Computed values

Q: What does HSE06 ΔSCF on r²SCAN geometries give for an O atom (of a hydroxyl; neighbours Ga at 1.89 Å (which has 4 O), Zn at 1.97 Å (4 O); H at 0.966 Å; 0.97 Å from the defect) at an O vacancy holding two H (charge +2; as one H on metal and a hydroxyl; the missing O was bonded to 2 Ga and 1 Zn; nearest metals Ga at 1.7 Å, Ga at 1.9 Å, In at 4.0 Å, Ga at 4.0 Å and Zn at 4.2 Å) in amorphous InGaZnO4 of low density (5.24 g/cm³) (remark: a learned potential made the glass; without the cell's charged background, about 0.2 eV higher per unit of positive charge)?
A: The ΔBE(O 1s) relative to the O mean in the defect-free film is 2.37 eV.

Q: What does HSE06 ΔSCF on r²SCAN+rVV10 geometries give for an O atom (in C2H6GaO; bonded to H and Ga, and to Zn of the surface) of the adsorbed product of the step O-GaEt2* + H2O → O-GaEt(OH)* + C2H6 (earlier: GaEt3 binds at O-H and loses Et as C2H6) on hydroxylated wurtzite ZnO(0001), with 5.6 bridging OH per nm² (coverage 0.92 per nm²) (remark: not checked against measurements; the slab has an unscreened polarization field; the product may have lower forms)?
A: The O 1s core-level shift with respect to O bound to 2 H atoms in gaseous H2O is -4.96 eV.

Task: estimate the LAK ΔSCF on r²SCAN geometries result for an O atom (neighbours Zn at 2.05 Å (which has 4 O), Zn at 2.06 Å (4 O), In at 2.13 Å (5 O), In at 2.38 Å (5 O); 2.29 Å from the defect) at an O vacancy holding one H (charge +1; as H on metal; the missing O was bonded to 3 In and 1 Ga; nearest metals Ga at 1.8 Å, In at 2.4 Å, In at 2.5 Å, In at 2.5 Å and Ga at 3.6 Å) in a-In–Ga–Zn–O with cation ratio In:Ga:Zn = 2:1:2 (remark: not checked against measurements; a learned potential made the glass; without the cell's charged background, about 0.2 eV higher per unit of positive charge).
Answer: ΔBE(O 1s) relative to the O mean in the defect-free film 0.01 eV

Q: What does r²SCAN ΔSCF on r²SCAN+rVV10 geometries give for an O atom (bonded to 2 O) of intact adsorbed O3 on clean Si-Co-Si trilayer-terminated CoSi2(111) (adsorbate coverage of 0.91 per nm²) (remark: not checked against measurements; at best metastable, as a reacted form is lower)?
A: The core-level O 1s binding-energy shift (relative to O bonded to 2 O in gaseous O3, after adding the adsorbate-free surface's work function) is -9.92 eV, the initial-state part of the O 1s shift (relative to O bonded to 2 O in gaseous O3, after adding the adsorbate-free surface's work function) is -3.99 eV and the final-state (screening) part of the O 1s shift (relative to O bonded to 2 O in gaseous O3, after adding the adsorbate-free surface's work function) is -5.93 eV.

Task: estimate the r²SCAN ΔSCF result for an O atom (neighbours Ga at 1.86 Å (which has 4 O), Ga at 1.87 Å (4 O), Zn at 2.32 Å (5 O), In at 2.42 Å (4 O); 3.23 Å from the defect) at an O vacancy (charge 0; the missing O was bonded to 1 In and 1 Ga; nearest metals Ga at 1.6 Å, In at 1.7 Å, Ga at 2.8 Å, Zn at 3.0 Å and Ga at 3.7 Å) in amorphous In-Ga-Zn oxide (In:Ga:Zn = 1:4:1) (remark: not checked against measurements; a learned potential made the glass).
Answer: ΔBE(O 1s) relative to the O mean in the defect-free film -0.23 eV

Q: What does HSE06 ΔSCF on r²SCAN geometries give for Ru incorporated on the Zr sublattice in baddeleyite (ZrO2) (charge -2, atom: O with 3 Zr at 2.07 to 2.13 Å, 2.9 Å from the defect) (remark: such values missed their lab check)?
A: The O 1s BE shift referenced to the same crystallographic site in the pristine host is -1.08 eV and the O 1s core-level binding energy shift relative to the average over O sites in the perfect crystal is -0.83 eV.

Q: What does r²SCAN ΔSCF give for an O atom (of a hydroxyl; neighbours In at 2.11 Å (which has 6 O), In at 2.24 Å (6 O); H at 0.983 Å; 0.98 Å from the defect) at interstitial H (charge -1; as a hydroxyl; nearest metals In at 2.4 Å, In at 2.5 Å, Ga at 2.9 Å, Ga at 2.9 Å and In at 3.1 Å) in a-In–Ga–Zn–O with cation ratio In:Ga:Zn = 4:2:3 (remark: a learned potential made the glass; it may ionize in a larger cell; metals trap two of the electrons, and in HSE06 such forms are almost never as stable as charge +1; includes a lasting rearrangement of the glass; without the cell's charged background, about 0.2 eV higher per unit of positive charge)?
A: The ΔBE(O 1s) relative to the O mean in the defect-free film is 0.59 eV.

Q: What does r²SCAN ΔSCF on r²SCAN+rVV10 geometries give for an O atom (in C4H10AlO4; bonded to O and Al) of the adsorbed product of the step O-AlMe(OiPr)* + O3 → O-Al(OiPr)(OOOMe)* (earlier: AlMe2(OiPr) monomer binds at O-H and loses Me as CH4) on α-cristobalite SiO2(101) with 4.9 single silanols per nm² (coverage 0.61 per nm²) (remark: not checked against measurements; the product may have lower forms; less sure, as electrons probably drifted into a level that the hole pulls down)?
A: The ΔBE(O 1s) vs. O bonded to O in O3(g) is -3.28 eV and the final-state term of the O 1s CLS (ref. O bound to O in gas-phase O3) is -1.45 eV.

Q: What does r²SCAN ΔSCF give for an O atom (neighbours Zn at 1.97 Å (which has 4 O), Zn at 2.01 Å (3 O), Zn at 2.03 Å (4 O), In at 2.17 Å (6 O); 3.1 Å from the defect) at an O vacancy (charge 0; the missing O was bonded to 1 Ga and 2 Zn; nearest metals Ga at 1.5 Å, Zn at 1.6 Å, Zn at 2.0 Å, Zn at 3.5 Å and Zn at 3.6 Å) in a-In–Ga–Zn–O with cation ratio In:Ga:Zn = 1:1:2 (remark: not checked against measurements; a learned potential made the glass)?
A: The ΔBE(O 1s) relative to the O mean in the defect-free film is -0.21 eV.

Q: What does HSE06 ΔSCF give for an O atom (bonded to 1 Si at 1.60 Å and 1 Ga at 1.82 Å with an angle of 142°; 1.5 Å into the amorphous SiO2 from the interface) in a stack of amorphous-SiO2/β-Ga2O3(-201) stack (remark: atoms' shifts narrowly missed their lab check; one small model of the interface; includes this model's interface dipole)?
A: The shift in the oxygen 1s binding energy from its average in the interior of the beta-Ga2O3 is -0.04 eV.

Q: What does r²SCAN ΔSCF on HSE06 geometries give for an O atom (bonded to 2 Si at 1.68 Å with an angle of 145°; 3.7 Å from the defect's centre; 2.7 Å into the amorphous Si4O5N2 from the interface) at interstitial H (charge +1; 4.9 Å into the amorphous Si4O5N2 from the interface) in a stack of Si4O5N2 on (001)-oriented Si (remark: atoms' shifts narrowly missed their lab check; one small model of the interface)?
A: The ΔBE(O 1s) vs. the interior mean of defect-free amorphous Si4O5N2 is 0.63 eV.

Task: estimate the HSE06 ΔSCF on r²SCAN geometries result for a vacancy–H defect pair (V_Mg–H_i) in MgO (space group Fm-3m, #225) (charge -1, atom: O with 1 H at 0.99 Å and 5 Mg at 2.16 to 2.23 Å, 1.0 Å from the defect) (remark: such values missed their lab check).
Answer: change in oxygen 1s binding energy from its perfect-crystal value 1.99 eV

Q: What does r²SCAN ΔSCF give for an O atom (neighbours Zn at 1.87 Å (which has 4 O), Zn at 1.91 Å (4 O), In at 2.00 Å (5 O)) in amorphous In-Zn-O with In:Zn = 1:1 (pristine structure from quench run 1) (remark: not checked against measurements; a learned potential made the glass)?
A: The ΔBE(O 1s) relative to the O mean in the defect-free film is -0.17 eV.

Task: estimate the r²SCAN ΔSCF result for Ir incorporated on the Hf sublattice in monoclinic HfO2 (charge -1, atom: O with 3 Hf at 2.06 to 2.11 Å, 2.9 Å from the defect) (remark: such values missed their lab check).
Answer: O 1s BE shift referenced to the same crystallographic site in the pristine host -0.96 eV, O 1s core-level binding energy shift relative to the average over O sites in the perfect crystal -0.71 eV, initial-state term of ΔE_B(O 1s) (defective minus perfect crystal, same site) -0.93 eV and final-state term of the O 1s CLS (referenced to the equivalent site in the defect-free bulk) -0.03 eV

Q: What does LAK ΔSCF on r²SCAN geometries give for an O atom (neighbours Zn at 1.91 Å (which has 4 O), Ga at 1.95 Å (6 O), Ga at 1.97 Å (4 O); 2.42 Å from the defect) at interstitial H (charge -1; as H on metal; nearest metals In at 1.8 Å, Ga at 1.9 Å, Zn at 3.3 Å, In at 3.4 Å and In at 3.4 Å) in a-In–Ga–Zn–O with cation ratio In:Ga:Zn = 2:2:1 (remark: not checked against measurements; a learned potential made the glass; usually not the lowest form at this charge; includes a lasting rearrangement of the glass; without the cell's charged background, about 0.2 eV higher per unit of positive charge)?
A: The ΔBE(O 1s) relative to the O mean in the defect-free film is -0.57 eV.

Task: estimate the r²SCAN ΔSCF result for an O–O defect pair (O_i–O_i) in monoclinic Ga2O3 (charge 0, on the O site with 3 Ga at 1.84 to 1.94 Å, atom: O with 3 Ga at 1.84 to 1.90 Å, 2.5 Å from the defect) (remark: such values missed their lab check).
Answer: O 1s BE shift referenced to the same crystallographic site in the pristine host -0.48 eV, O 1s core-level binding energy shift relative to the average over O sites in the perfect crystal -0.70 eV, initial-state term of ΔE_B(O 1s) (defective minus perfect crystal, same site) -0.51 eV and final-state term of the O 1s CLS (referenced to the equivalent site in the defect-free bulk) 0.03 eV

Q: What does r²SCAN ΔSCF give for an O atom (neighbours Zn at 1.96 Å (which has 4 O), In at 2.07 Å (5 O), In at 2.08 Å (5 O)) in a-In–Ga–Zn–O with cation ratio In:Ga:Zn = 1:1:4 (pristine structure from quench run 4) (remark: not checked against measurements; a learned potential made the glass)?
A: The ΔBE(O 1s) relative to the O mean in the defect-free film is -0.28 eV.

Q: What does r²SCAN ΔSCF give for an O atom (bonded to 3 Hf at 2.00 to 2.14 Å; 3.1 Å into the monoclinic HfO2(001) from the electrode's outer plane) in a stack of TiN(111)/HfO2(001)/TiN(111) heterostructure with HfO2 in the monoclinic phase (remark: atoms' shifts narrowly missed their lab check; one small model of the interface; the shift's zero is unsure by a few tenths of an eV)?
A: The O 1s binding energy shift relative to the average in monoclinic HfO2(001) at 3 to 5.5 Å from the metal is -0.53 eV.

Task: estimate the PBEsol ΔSCF on HSE06 geometries result for an O atom (bonded to 2 Si at 1.64 to 1.66 Å with an angle of 140°; 5.8 Å from the defect's centre; 1.0 Å into the amorphous SiO2 from the Si/SiO2 interface at the channel's upper face) at interstitial H (charge +1; 0.9 Å into the Si from the Si/SiO2 interface at the channel's upper face) in a stack of (001) silicon with HfO2 over an interlayer of SiO2 (remark: atoms' shifts narrowly missed their lab check; one small model of the interface).
Answer: O 1s core-level shift (CLS) referenced to the same atom in the defect-free cell 0.13 eV, initial-state contribution to the O 1s core-level shift relative to the same atom without the defect 0.23 eV and final-state component of the O 1s CLS vs. the same atom in the defect-free cell -0.10 eV

Q: What does HSE06 ΔSCF on r²SCAN geometries give for an O atom (of a hydroxyl; neighbours Ga at 2.00 Å (which has 6 O), In at 2.18 Å (6 O), In at 2.51 Å (6 O); H at 0.993 Å; 0.99 Å from the defect) at interstitial H (charge +1; as a hydroxyl; nearest metals Ga at 2.4 Å, In at 2.6 Å, In at 2.6 Å, In at 2.9 Å and Ga at 3.2 Å) in a-In–Ga–Zn–O with cation ratio In:Ga:Zn = 4:1:1 (remark: a learned potential made the glass; without the cell's charged background, about 0.2 eV higher per unit of positive charge)?
A: The ΔBE(O 1s) relative to the O mean in the defect-free film is 1.41 eV.

Q: What does r²SCAN ΔSCF give for an O atom (neighbours In at 2.05 Å (which has 4 O), In at 2.14 Å (4 O), In at 2.24 Å (6 O), In at 2.51 Å (6 O); 1.92 Å from the defect) at an O vacancy holding one H (charge -1; as H on metal; the missing O was bonded to 3 In; nearest metals In at 1.8 Å, In at 1.9 Å, In at 2.2 Å, In at 3.5 Å and In at 3.5 Å) in am-In2O3 (remark: not checked against measurements; a learned potential made the glass; it may ionize in a larger cell; metals trap two of the electrons, and in HSE06 such forms are almost never as stable as charge +1; without the cell's charged background, about 0.2 eV higher per unit of positive charge)?
A: The ΔBE(O 1s) relative to the O mean in the defect-free film is -0.29 eV.

Task: estimate the PBEsol ΔSCF on r²SCAN+rVV10 geometries result for an O atom (bonded to 2 Si of the surface) of reacted N2O (split into N2 (with no bond to the surface) and O (on Si)) on Cl/Si(100)-(2×1) (1 ML, one Cl per dimer atom) (adsorbate coverage of 0.85 per nm²) (remark: not checked against measurements; other products may be lower).
Answer: O 1s binding energy shift relative to O bonded to N in gas-phase N2O -4.79 eV

Task: estimate the r²SCAN ΔSCF on r²SCAN+rVV10 geometries result for an O atom (bonded to N, and to Al of the surface) of intact adsorbed N2O on clean α-Al2O3(0001) surface (adsorbate coverage of 0.73 per nm²) (remark: not checked against measurements; less sure, as electrons probably drifted into a level that the hole pulls down).
Answer: O 1s binding energy shift relative to O bonded to N in gas-phase N2O -0.02 eV and O 1s BE shift due to final-state effects, referenced to O bound to N in N2O vapor -1.57 eV

Q: What does HSE06 ΔSCF on r²SCAN geometries give for an O atom (neighbours Ga at 1.79 Å (which has 4 O), Zn at 1.92 Å (3 O), Zn at 1.93 Å (4 O); 2.71 Å from the defect) at an O vacancy (charge 0; the missing O was bonded to 1 Ga and 2 Zn; nearest metals Ga at 1.6 Å, Zn at 1.6 Å, Zn at 1.7 Å, Zn at 3.2 Å and Ga at 3.3 Å) in amorphous Ga-Zn-O with Ga:Zn = 1:5 (remark: not checked against measurements; a learned potential made the glass)?
A: The ΔBE(O 1s) relative to the O mean in the defect-free film is 0.17 eV.